{"formula": "Ir(111) with 25% of its top-layer atoms replaced by Cu", "xc": "r²SCAN+rVV10", "remark": "the added element's arrangement is assumed", "WF [eV]": 5.5}
{"formula": "WSi₂(001)", "sg": "I4/mmm", "case": "outer planes as cut: Si/W/Si/Si at depths of 0.0/1.3/2.6/3.9 Å, axes: 3.2 × 3.2 × 7.9 Å", "xc": "optB88-vdW//rev-vdW-DF2", "remark": "not checked against measurements", "WF [eV]": 4.7, "experiment": "WSi2 (I4/mmm): work function = 4.62 eV"}